bare Ni(100) following nitrogen adsorption, 8.3 × 10¹⁴ cm⁻² N added, surface unit cell of 0.96 nm² / r²SCAN+rVV10 (remark: from a provisional projection; its electronic state is in doubt) / mean N-Ni ICOHP for added N bonded to 4 Ni: -3.65 eV / ICOBI-derived mean bond order of N–Ni bonds formed by added N having 4 Ni in the first coordination shell: 0.48